Calculations on Al–Y–Si–O–N glass (14.9 at.% Al, 12.6 at.% Y, 11.8 at.% Si, 52.9 at.% O and 7.9 at.% N) with r2SCAN+rVV10 (remark: a learned potential made the glass) yield a density of 3.71 g/cm³.
Calculations on amorphous Zr60Ba40 oxide with r2SCAN+rVV10 (remark: a learned potential made the glass) yield a mean Born charge (Ba) of 2.78 e, a mean Born charge (O) of -2.45 e and a mean Born charge (Zr) of 4.68 e.
Calculations on Hf–Lu–O glass (26.1 at.% Hf, 8.7 at.% Lu and 65.2 at.% O) with r2SCAN+rVV10 (remark: a learned potential made the glass; this method failed its lab check; its conductivities tend to be low) yield a Allen-Feldman thermal conductivity (100 K) of 0.404 W/(m K), a Allen-Feldman thermal conductivity (150 K) of 0.550 W/(m K), a Allen-Feldman thermal conductivity (200 K) of 0.660 W/(m K), a Allen-Feldman thermal conductivity (250 K) of 0.740 W/(m K), a Allen-Feldman thermal conductivity (400 K) of 0.868 W/(m K) and a Allen-Feldman thermal conductivity (500 K) of 0.907 W/(m K).
Calculations on Se at the Ga position in InGaZnO₄ glass (mean over sites) with HSE06 (remark: this method missed its lab check; a learned potential made the glass; often inside a band) yield a vertical level above valence band (charge +2 to +3) of -0.34 eV, a vertical level below conduction band (charge +2 to +3) of 3.08 eV, a vertical level above valence band (charge +1 to +2) of -0.32 eV and a vertical level below conduction band (charge +1 to +2) of 3.06 eV.